Computed values

Ag3Br4 (R-3m); r2SCAN+rVV10; heat of formation: -0.36 eV atom⁻¹
IrVO4 (P21/c); HSE06; heat of formation: -1.67 eV atom⁻¹
germanium monoarsenide (P63/mmc); r²SCAN; heat of formation: -0.04 eV atom⁻¹
Zr5TiNi6As5P (P21/m); r²SCAN; heat of formation: -0.97 eV atom⁻¹
Mn10RhPd33I2 (Amm2); r²SCAN; heat of formation: -0.32 eV atom⁻¹
ZrTaOs2 (Fm-3m); r²SCAN; heat of formation: -0.43 eV atom⁻¹
NaSc6RuI12 (R-3); r2SCAN+rVV10; heat of formation: -1.29 eV atom⁻¹
HfZrCuZn2Al (Cm); r²SCAN; heat of formation: -0.37 eV atom⁻¹
La2GeTe (R-3m); HSE06; heat of formation: -1.48 eV atom⁻¹
Cd4BeS5 (I-4); r2SCANh; heat of formation: -0.90 eV atom⁻¹
ErNi2Al (P63/mmc); r²SCAN; heat of formation: -0.60 eV atom⁻¹
Th3AsN3 (P42/mnm); r2SCANh; heat of formation: -1.87 eV atom⁻¹
CoReO4 (C2/m); HSE06; heat of formation: -1.52 eV atom⁻¹
Ni2Pt (C2/m); r²SCAN; heat of formation: -0.03 eV atom⁻¹
Al8OsW11O48 (P2), ISPIN = 1; r²SCAN; heat of formation: -2.50 eV atom⁻¹
KSmP2S6 (P21); r²SCAN; heat of formation: -1.15 eV atom⁻¹
Ta2Ge2C (P63/mmc); r²SCAN; heat of formation: -0.31 eV atom⁻¹
Pb2RuI6 (P-31m); r²SCAN; heat of formation: -0.48 eV atom⁻¹
ZrAl8C7 (R-3m); HSE06; heat of formation: -0.28 eV atom⁻¹
SrLaMnAlO6 (P4/nmm); r2SCAN+rVV10; heat of formation: -3.21 eV atom⁻¹
magnesium dicarbide (P42/mnm); r²SCAN; heat of formation: 0.31 eV atom⁻¹; vs lab value: formation enthalpy = 21 kcal/mol (298 K)
Ti4NiAg5 (P4/mmm); r²SCAN; heat of formation: -0.10 eV atom⁻¹
HfRuIrIn (P63mc); r²SCAN; heat of formation: -0.37 eV atom⁻¹
Y7TiW7SiO32 (P1); r2SCAN+U; heat of formation: -2.90 eV atom⁻¹
SnNb3O6 (P63/mcm); r²SCAN; heat of formation: -2.32 eV atom⁻¹
Sc3ZrP4 (Pm-3m); r2SCAN+rVV10; heat of formation: -1.69 eV atom⁻¹
KSe4S5 (P-1); r2SCAN+rVV10; heat of formation: -0.19 eV atom⁻¹
Ti2SiSe2 (P-3m1); r²SCAN; heat of formation: -0.95 eV atom⁻¹
ZrWMoO8 (P21); r2SCAN+rVV10; heat of formation: -2.55 eV atom⁻¹
Rb2Te3 (Cmc21); r2SCAN+rVV10; heat of formation: -0.87 eV atom⁻¹
Y3Zr2Sn2Sb (Cmcm); r²SCAN; heat of formation: -0.86 eV atom⁻¹
Sr2PaN3 (C2/m); r²SCAN; heat of formation: -1.50 eV atom⁻¹